Computed values

[r2SCAN with spin–orbit coupling] Sr2SiS4 (Ama2): spin splitting of the valence band = 0.00 meV, conduction-electron spin splitting = 0.00 meV
[r2SCAN with spin–orbit coupling] CsCdHfF7 (Cmcm): spin splitting of the valence band = 0.00 meV, valence-band spin-splitting constant = 0.00 eV Å, conduction-electron spin splitting = 0.00 meV, conduction-band spin-splitting coefficient α = 0.00 eV Å
[r2SCAN with spin–orbit coupling] PSe3Cl (P21): spin splitting of the valence band = 15 meV, conduction-electron spin splitting = 0.00 meV, conduction-band spin-splitting coefficient α = 0.17 eV Å
[r2SCAN with spin–orbit coupling] C8H10O3 (P-1): spin splitting of the valence band = 0.00 meV, valence-band spin-splitting constant = 0.00 eV Å, conduction-electron spin splitting = 0.00 meV, conduction-band spin-splitting coefficient α = 0.00 eV Å